Simulation summary

ωB97M-V/C-PCM//B3LYP-D4 predicts that neutral aqueous hydrolysis of Zr(OH)3–OZr(OH)3 (a cluster mimicking ZrO2) at the Zr–O bond (hydrolyzed in pure water, 4 more waters included explicitly) (remark: this method missed its lab check; the change with temperature is unreliable; the metal has fewer neighbors than in many solids, so may react far more easily than its film; the metal may hold too few waters; ωB97M-V's barriers on metals are below measured ones; forms with a further bridge, which can be much lower, were left out) has a log10 k (Eyring, per bond, k in s⁻¹, 80 °C, pure water) of 4.0 and a log10 k (Eyring, per bond, k in s⁻¹, 160 °C, pure water) of 5.6.

PBE0-D3(BJ)/SMD//B3LYP-D4 predicts that the cleavage of the Si-N bond in Si(NH2)(OH)2-NHSiH3 (Si3N4 cluster model) by aqueous F⁻ in the presence of NH4⁺ (associative route in 1 M pre-associated etchant with 3 extra explicit solvent waters) (remark: this method missed its lab check; the change with temperature is unreliable; probably overstates the barrier, as another protonated group would leave first; ωB97M-V's Si-N barriers are far below those from measured etch rates) has a lg(k/s⁻¹) per bond from Eyring theory at 80 °C and c(preassociated etchant) = 1 mol/L of 4.8.

LC-ωPBE-D3(BJ)/SMD//B3LYP-D4 predicts that the Si(GeH3)(OH)2-GeH3 + H2O2 reaction in water (Si–Ge bond oxidation, cluster model of SiGe) (2 additional explicit water molecules, 1 M etchant, stepwise oxidation) (remark: this method missed its lab check; the change with temperature is unreliable; a lower path may exist; ωB97M-V's barriers for Ge and SiGe are far above those from measured etch rates) has a common logarithm of the transition-state theory (TST) rate per bond per second in 1 molar etchant at 80 °C of -4.3.

LC-ωPBE-D3(BJ)/SMD//B3LYP-D4 gives cleavage of the Si-C bond in Si(OH)3-CF3 by aqueous OH⁻, a cluster model for as-deposited and plasma-treated low-k dielectrics (with 3 extra explicit water molecules and 1 M etchant, via an associative route) (remark: this method missed its lab check; the change with temperature is unreliable) a common logarithm of the transition-state theory (TST) rate per bond per second in 1 molar etchant at 80 °C of 5.0.

LC-ωPBE-D3(BJ)/SMD//B3LYP-D4 gives the aqueous cleavage of the Ti-O bond of Ti(OH)3-OTi(OH)3 (a cluster model of TiO2) by OH⁻ (1 further explicit water, etchant at 1 mol/L, hydrolysis) (remark: this method missed its lab check; the change with temperature is unreliable; the metal has fewer neighbors than in many solids, so may react far more easily than its film; the metal may hold too few waters; with so few waters the barrier may be far off; ωB97M-V's barriers on metals are below measured ones; forms with a further bridge, which can be much lower, were left out) a common logarithm of the transition-state theory (TST) rate per bond per second in 1 molar etchant at 80 °C of 8.4.

LC-ωPBE-D3(BJ)/SMD//B3LYP-D4 gives Si–O bond cleavage in Si(CH2CH2CF3)(CH3)2-OSiH3 (silylated oxide or low-k film cluster model) by OH⁻ in aqueous solution (with 3 extra explicit water molecules and 1 M etchant, via an associative route) (remark: this method missed its lab check; the change with temperature is unreliable) a common logarithm of the transition-state theory (TST) rate per bond per second in 1 molar etchant at 80 °C of -0.7.

r2SCAN-D4/SMD//B3LYP-D4 gives the aqueous cleavage of the W-O bond of WO2(OH)-OWO2OH (a cluster model of WO3) by HF (no further explicit waters, etchant at 1 mol/L, a path on which the metal first binds the new group) (remark: this method missed its lab check; the change with temperature is unreliable; the metal has fewer neighbors than in many solids, so may react far more easily than its film; the metal may hold too few waters; ωB97M-V's barriers on metals are below measured ones; forms with a further bridge, which can be much lower, were left out) a common logarithm of the transition-state theory (TST) rate per bond per second in 1 molar etchant at 80 °C of 6.3.

LC-ωPBE-D3(BJ)/SMD//B3LYP-D4 gives aqueous H3PO4 etching of the Hf–O bond of Hf(OH)3-OY(OH)2(H2O) (cluster model of doped/mixed HfO2) (3 extra explicit H2O, [etchant] = 1 M, incoming ligand coordinates to the metal first) (remark: this method missed its lab check; the change with temperature is unreliable; the metal has fewer neighbors than in many solids, so may react far more easily than its film; the metal may hold too few waters; ωB97M-V's barriers on metals are below measured ones; forms with a further bridge, which can be much lower, were left out) a common logarithm of the transition-state theory (TST) rate per bond per second in 1 molar etchant at 80 °C of 5.1 and a common logarithm of the transition-state theory (TST) rate per bond per second in 1 molar etchant at 160 °C of 6.5.

LC-ωPBE-D3(BJ)/SMD//B3LYP-D4 predicts that the attack of HF2⁻(aq) that breaks the Ti–O bond of TiF3-OSi(OH)3 (a cluster representing titanium silicate) (3 extra explicit H2O, [etchant] = 1 M, incoming ligand coordinates to the metal first) (remark: this method missed its lab check; the change with temperature is unreliable; the metal has fewer neighbors than in many solids, so may react far more easily than its film; the metal may hold too few waters; ωB97M-V's barriers on metals are below measured ones; forms with a further bridge, which can be much lower, were left out) has a common logarithm of the transition-state theory (TST) rate per bond per second in 1 molar etchant at 80 °C of 7.7.

ωB97M-V/C-PCM//B3LYP-D4 predicts that the oxidation of Ge(OH)2F–SiH3 (SiGe model cluster) at the Ge–Si bond by CH3COOOH(aq) (3 additional explicit water molecules, 1 M etchant, stepwise oxidation) (remark: this method missed its lab check; the change with temperature is unreliable; ωB97M-V's barriers for Ge and SiGe are far above those from measured etch rates) has a common logarithm of the transition-state theory (TST) rate per bond per second in 1 molar etchant at 80 °C of 1.0.

DLPNO-CCSD(T)/CBS//B3LYP-D4 plus ωB97M-V/SMD solvation gives the aqueous reaction of HF with Si(OH)3–NH2 (a molecular model of silicon nitride) to cleave the Si–N linkage (no added explicit water, 1 mol L⁻¹ etchant, associative reaction path) (remark: this method missed its lab check; the change with temperature is unreliable; ωB97M-V's Si-N barriers are far below those from measured etch rates) a common logarithm of the transition-state theory (TST) rate per bond per second in 1 molar etchant at 80 °C of 8.1.

LC-ωPBE-D3(BJ)/SMD//B3LYP-D4 gives the SiH2(OH)-BH3⁻ Si-B bond cleaved by NH2O⁻ in water (cluster model of boron-doped silicon) (reactants plus 3 explicit H2O, etchant conc. 1 M, direct non-adduct route) (remark: this method missed its lab check; the change with temperature is unreliable; continuum solvation is poor at so high a charge) a common logarithm of the transition-state theory (TST) rate per bond per second in 1 molar etchant at 80 °C of -7.5.

r2SCAN-D4/SMD//B3LYP-D4 gives Si–Si bond cleavage by aqueous NH2O⁻ at the (100)-like SiF2-Si edge site of the H-terminated Si10 cage cluster (with 3 extra explicit water molecules and 1 M etchant, via an associative route) (remark: this method missed its lab check; the change with temperature is unreliable) a common logarithm of the transition-state theory (TST) rate per bond per second in 1 molar etchant at 80 °C of 7.4.

r2SCAN-D4/SMD//B3LYP-D4 gives Sn–O bond cleavage in Sn(OH)-OSnOH (a cluster model of SnO) by HF together with H3O⁺ in aqueous solution (microsolvated by 3 additional H2O, c(preassociated etchant) = 1 mol/L, entering ligand first adds to the metal center) (remark: this method missed its lab check; the change with temperature is unreliable; rough, as its top isn't a saddle; the metal has fewer neighbors than in many solids, so may react far more easily than its film; the metal may hold too few waters; ωB97M-V's barriers on metals are below measured ones; forms with a further bridge, which can be much lower, were left out) a lg(k/s⁻¹) per bond from Eyring theory at 80 °C and c(preassociated etchant) = 1 mol/L of 7.3.

PBE0-D3(BJ)/SMD//B3LYP-D4 predicts that the wet-etch step in which H3PO4 in water breaks the Mo-O bond of the MoO3 cluster model MoO2(OH)-OMoO2OH (explicit solvation +1 H₂O, etchant 1 mol·L⁻¹, initial binding of the incoming group at the metal) (remark: this method missed its lab check; the change with temperature is unreliable; the metal has fewer neighbors than in many solids, so may react far more easily than its film; the metal may hold too few waters; ωB97M-V's barriers on metals are below measured ones; forms with a further bridge, which can be much lower, were left out) has a common logarithm of the transition-state theory (TST) rate per bond per second in 1 molar etchant at 80 °C of 9.2 and a common logarithm of the transition-state theory (TST) rate per bond per second in 1 molar etchant at 160 °C of 8.1.

r2SCAN-D4/SMD//B3LYP-D4 predicts that the aqueous-phase OH⁻ + Ge(OGeH3)2(GeH3)-GeH3 step cleaving the Ge-Ge bond (cluster representation of germanium with native oxide) (with 3 extra explicit water molecules and 1 M etchant, via an associative route) (remark: this method missed its lab check; the change with temperature is unreliable; ωB97M-V's barriers for Ge and SiGe are far above those from measured etch rates) has a common logarithm of the transition-state theory (TST) rate per bond per second in 1 molar etchant at 80 °C of 2.8.

ωB97M-V/C-PCM//B3LYP-D4 predicts that the aqueous cleavage of the Si-O bond of SiH(SiH3)2-OH (a cluster model of silicon) by OH⁻ (with 3 extra explicit water molecules and 1 M etchant, via an associative route) (remark: this method missed its lab check; the change with temperature is unreliable) has a common logarithm of the transition-state theory (TST) rate per bond per second in 1 molar etchant at 80 °C of 5.2.

LC-ωPBE-D3(BJ)/SMD//B3LYP-D4 gives the Si(OH)3-Ge(GeH3)3 + H2O2 reaction in water (Si–Ge bond oxidation, cluster model of SiGe) (3 additional explicit water molecules, 1 M etchant, stepwise oxidation) (remark: this method missed its lab check; the change with temperature is unreliable; ωB97M-V's barriers for Ge and SiGe are far above those from measured etch rates) a common logarithm of the transition-state theory (TST) rate per bond per second in 1 molar etchant at 80 °C of -4.4.

ωB97M-V/C-PCM//B3LYP-D4 predicts that the aqueous cleavage of the Si-C bond of SiF3-CH3 (a cluster model of a low-k organosilicate) by water (1 further explicit water, in pure water, associative path) (remark: this method missed its lab check; the change with temperature is unreliable) has a log10 k (Eyring, per bond, k in s⁻¹, 80 °C, pure water) of -13.8 and a log10 k (Eyring, per bond, k in s⁻¹, 160 °C, pure water) of -10.3.

PBE0-D3(BJ)/SMD//B3LYP-D4 gives the aqueous cleavage of the Al-Sb bond of AlCl2(H2O)-SbH2 (a cluster model of AlSb) by HBr (3 further explicit waters, etchant at 1 mol/L, its parts already together, direct path with no adduct) (remark: this method missed its lab check; the change with temperature is unreliable; the metal has fewer neighbors than in many solids, so may react far more easily than its film; the metal may hold too few waters; ωB97M-V's barriers on metals are below measured ones) a lg(k/s⁻¹) per bond from Eyring theory at 80 °C and c(preassociated etchant) = 1 mol/L of 5.5.

PBE0-D3(BJ)/SMD//B3LYP-D4 predicts that the aqueous oxidation of the Si-H bond of SiH(SiH3)2-H (a cluster model of silicon) by H2O2 (4 further explicit waters, etchant at 1 mol/L, multistep oxidation) (remark: this method missed its lab check; the change with temperature is unreliable) has a common logarithm of the transition-state theory (TST) rate per bond per second in 1 molar etchant at 80 °C of -7.7.

DLPNO-CCSD(T)/CBS//B3LYP-D4 plus ωB97M-V/SMD solvation gives the oxidation of the Si-H bond of Si(OH)3-H by H2O2 in aqueous HCl (+3 explicit H2O, [preassociated etchant] = 1 M, stepwise oxidation) (remark: this method missed its lab check; the change with temperature is unreliable) a lg(k/s⁻¹) per bond from Eyring theory at 80 °C and c(preassociated etchant) = 1 mol/L of -4.6.

LC-ωPBE-D3(BJ)/SMD//B3LYP-D4 predicts that Ge(GeH3)(SiH3)2-H + HF (Ge-H cleavage in water, SiGe cluster model) (reactants plus 3 explicit H2O, etchant conc. 1 M, direct non-adduct route) (remark: this method missed its lab check; the change with temperature is unreliable; ωB97M-V's barriers for Ge and SiGe are far above those from measured etch rates) has a common logarithm of the transition-state theory (TST) rate per bond per second in 1 molar etchant at 80 °C of -10.9.

PBE0-D3(BJ)/SMD//B3LYP-D4 gives the aqueous cleavage of the Si-O bond of Si(OSiH3)2(O⁻)-OSiH3 (a cluster model of SiO2 in an alkali) by H3PO4 (with 3 extra explicit water molecules and 1 M etchant, via an associative route) (remark: this method missed its lab check; the change with temperature is unreliable) a common logarithm of the transition-state theory (TST) rate per bond per second in 1 molar etchant at 80 °C of 3.9 and a common logarithm of the transition-state theory (TST) rate per bond per second in 1 molar etchant at 160 °C of 5.4.